[MACE-MPA-0 (machine-learned potential)] HfTiGa2As2 in C2 (remark: without LO-TO splitting): maximum zone-center phonon frequency (no LO-TO splitting) = 199 1/cm
[MACE-MPA-0 (machine-learned potential)] CaMgO4 in P21/c (remark: without LO-TO splitting): maximum zone-center phonon frequency (no LO-TO splitting) = 811 1/cm
[PBEsol] CoNiGeSi in P2₁/m, #11 (remark: without LO-TO splitting): maximum zone-center phonon frequency (no LO-TO splitting) = 411 1/cm
[EAM (force field)] Co₂PdNi₂ in I4mm, #107 (remark: without LO-TO splitting): maximum zone-center phonon frequency (no LO-TO splitting) = 293 1/cm
[PBE+D3(BJ)] InGaSeTe in P3m1, #156 (remark: without LO-TO splitting): maximum zone-center phonon frequency (no LO-TO splitting) = 251 1/cm
[PET-OMat-S (machine-learned potential)] MoRuN2 in P63/mmc (remark: without LO-TO splitting): maximum zone-center phonon frequency (no LO-TO splitting) = 554 1/cm
[PBEsol] YTi₂S₄I in P4/mmm, #123 (remark: without LO-TO splitting): maximum zone-center phonon frequency (no LO-TO splitting) = 385 1/cm
[MACE-MPA-0+D3(BJ) (machine-learned potential)] Pb₂ZrTiO₆ in Amm2, #38 (remark: without LO-TO splitting): maximum zone-center phonon frequency (no LO-TO splitting) = 780 1/cm
[PET-OMAD-S (machine-learned potential)] Pt2GeSi in Pmn21 (remark: without LO-TO splitting): maximum zone-center phonon frequency (no LO-TO splitting) = 393 1/cm
[MACE-MPA-0 (machine-learned potential)] Nb₄V₂C₃ in C2/m, #12 (remark: without LO-TO splitting): maximum zone-center phonon frequency (no LO-TO splitting) = 609 1/cm
[MACE-MPA-0 (machine-learned potential)] MnCoGe₂ in C2/m, #12 (remark: without LO-TO splitting): maximum zone-center phonon frequency (no LO-TO splitting) = 251 1/cm
[PBEsol] YScInN₃ in Imm2, #44 (remark: without LO-TO splitting): maximum zone-center phonon frequency (no LO-TO splitting) = 532 1/cm